We ran r²SCAN on BaPb2WO6 in P21/m and found that its calculated band-gap energy is 3.08 eV. We ran r²SCAN on Mn2WSi in Fm-3m and found that its formation energy per atom is -0.13 eV/atom. When yttrium diselenide in P21/c is calculated with r²SCAN, the formation energy per atom is -1.81 eV/atom. We ran r²SCAN on sodium tetrathiostannate in P-421c and found that its cell volume per atom is 23.7 Å3/atom. We ran r2SCAN+rVV10 on tolbachite (CuCl2) in C2/m and found that its calculated band-gap energy is 1.14 eV. We ran r2SCAN+U on FeRu(BO3)2 in P-1 and found that its cell volume per atom is 9.3 Å3/atom. We ran HSEsol on Ba2HgWO6 in R-3 and found that its cell volume per atom is 14.6 Å3/atom. We ran r²SCAN on CoScTe in P63mc and found that its theoretical density is 7.22 g/cc, its E_hull (compound itself excluded from the hull) is 299 meV atom⁻¹ and its cohesive energy per atom is 4.30 eV/atom. We ran PBE force theorem, mean field on Rb2MnPdF6 in P4/mmm (transition: Néel) and found that its T_N (MFA, magnetic force theorem) is 685 K. When Tl2CoI4 in P21 is calculated with r2SCAN+U+rVV10, the theoretical density is 5.97 g/cc and the E_hull (compound itself excluded from the hull) is -4 meV atom⁻¹. We ran GGA-PBE on FeIr3Ga2 in P-3m1 and found that its formation energy per atom is -0.26 eV/atom. We ran r2SCAN+rVV10 on CsAu4Sb2 in I4/mmm and found that its formation energy per atom is -0.14 eV/atom.